{"formula": "HF/Ru(0001)", "xc": "detailed balance with unit sticking on r²SCAN+rVV10//rev-vdW-DF2", "remark": "the same calculation in rev-vdW-DF2 missed its lab check on binding energies", "log₁₀ of the desorption rate coefficient in s⁻¹ at 200 °C": 10.7, "log₁₀ of the desorption rate coefficient in s⁻¹ at 300 °C": 11.2, "log₁₀ of the desorption rate coefficient in s⁻¹ at 400 °C": 11.5}